{"compound": "F12KSc3Tl2", "space_group": "R-3m, No. 166", "method": "r2SCAN shifted to the HSE06 gap", "energy at which direct absorption first reaches 1 per micrometre [eV]": 7.11, "calculated onset energy in excess of the band gap Eg [eV]": 0.50, "energy at which direct absorption first reaches 10 per micrometre [eV]": 7.21, "linear absorption coefficient (direct transitions, 589 nm) [per μm]": 0.00, "theoretical maximum power conversion efficiency of a 0.5 μm thick solar cell from direct absorption [%]": 0.0}
{"compound": "GeLiO5Sb", "space_group": "C2/c, No. 15", "method": "r2SCAN shifted to the HSE06 gap", "energy at which direct absorption first reaches 1 per micrometre [eV]": 4.91, "calculated onset energy in excess of the band gap Eg [eV]": 0.52, "energy at which direct absorption first reaches 10 per micrometre [eV]": 5.45, "linear absorption coefficient (direct transitions, 589 nm) [per μm]": 0.00, "theoretical maximum power conversion efficiency of a 0.5 μm thick solar cell from direct absorption [%]": 0.0}